Simulation summary

transition-state theory on PBEsol gives an isolated Ru adatom on a pseudomorphic Zn monolayer on Cu(100) (remark: not checked against measurements; the adatom is metastable, as it's lower once it enters or rearranges the surface; the adatom is partly embedded, or the surface buckles under it; functionals disagree on its spin; the added element's arrangement is assumed; the prefactor is assumed, and may be tenfold off) a site-to-site jump frequency per path along the easiest direction at 25 °C of 1000 s⁻¹, a site-to-site jump frequency per path along the easiest direction at 100 °C of 120000 s⁻¹, a site-to-site jump frequency per path along the easiest direction at 250 °C of 2.9e+07 s⁻¹ and a site-to-site jump frequency per path along the easiest direction at 400 °C of 6.5e+08 s⁻¹.
transition-state theory on PBEsol with r2SCAN+rVV10's prefactor gives an isolated Ru adatom on Ru(0001) with 0.25 ML of Au substituted into the surface layer (remark: not checked against measurements; the added element's arrangement is assumed) a site-to-site jump frequency per path along the easiest direction at 25 °C of 3e-16 s⁻¹, a site-to-site jump frequency per path along the easiest direction at 100 °C of 1.4e-10 s⁻¹, a site-to-site jump frequency per path along the easiest direction at 250 °C of 0.00043 s⁻¹ and a site-to-site jump frequency per path along the easiest direction at 400 °C of 1.7 s⁻¹.